First-principles data

Within vdW-DF-cx, Ta2MoO6 (0 0 1) in P4_2/mnm, no. 136 (8.5 Å film) is found to have a WF of 3.55 eV.
Pd5Au2Cu in I4/mmm, no. 139 was studied in EAM (force field), where its Voigt–Reuss–Hill shear modulus equals 43.53 GPa, its Young's modulus E in the Hill approximation equals 120.6 GPa, its C11 equals 248.0 GPa, its C12 equals 119.0 GPa, its C13 equals 160.1 GPa and its C33 equals 208.9 GPa.
Ca3RhCu in Pmmn, no. 59 was studied in rev-vdW-DF2 (remark: doubtful), where its density of states within about 0.2 eV of the Fermi energy equals 0.555 states/eV per atom.
A V_{W}⁰ center (site 1 of 2) in hP16-WB3 in P6_3/mmc, no. 194 (48-atom cell) was studied in PBEsol, where its density of states within about 0.4 eV of the Fermi energy equals 0.255 states/eV per atom.
Within PBEsol, Sc2SiSe (0 1 0) in Cmcm, no. 63 (10.4 Å film) is found to have a WF of 3.60 eV.
Within HISS+SOC, InAl3P2Sb2 (11-20) in P3m1, no. 156 (8.3 Å film) is found to have a valence band maximum below the vacuum level of 5.61 eV.
Within HSE12s, Y5PtAu4 (1 0 1) in P4/mmm, no. 123 (10.4 Å film) (remark: doubtful: it includes the strain energy of another functional's geometry) is found to have a surface energy γ of 1.27 J m⁻².
SrIn2I4 in C2/m was studied in HSE06, where its calculated maximum gap around the Fermi energy equals 2.821 eV and its calculated highest occupied to lowest unoccupied eigenvalue gap equals 2.821 eV.
Ag4Zn in C2/m, no. 12 was studied in HSE06 (remark: doubtful: it includes the strain energy of another functional's geometry), where its E_f equals -0.02 eV atom⁻¹.
FeTa2O6 in C2/m, no. 12 was studied in MACE-MPA-0 (machine-learned potential), where its Voigt–Reuss–Hill shear modulus equals 51.69 GPa, its Young's modulus E in the Hill approximation equals 133.0 GPa, its maximum zone-centre vibrational frequency of the computational cell equals 843.2 cm⁻¹, its Poisson's ratio νH in the Hill approximation equals 0.286, its longitudinal acoustic velocity (polycrystalline average) equals 4.843 km s⁻¹ and its polycrystalline transverse sound velocity equals 2.650 km s⁻¹.
Within r²SCAN+D3(BJ), TiPtO4 in I41md is found to have a me* of 0.96 m_0.
Within PBEsol, MnCo4Ge6 (0 0 1) in I-42m, no. 121 (4.3 Å film) is found to have a density of states within about 0.2 eV of the Fermi energy of 0.817 states/eV per atom, a spin polarisation near the Fermi level of 31.28 % and a maximum local spin moment of 4.135 Bohr magnetons.